Calculated properties

According to r²SCAN, W2Ni3Si [P63/mmc] (remark: the magnetic order is undecided) has a largest local moment of 0.46 μB, a μ_0M of 0.25 T, an unsigned degree of spin polarisation at E_F of 14 % and an energetic preference for ferromagnetism over the lowest-lying alternative ordering of 0.0 meV per magnetic atom.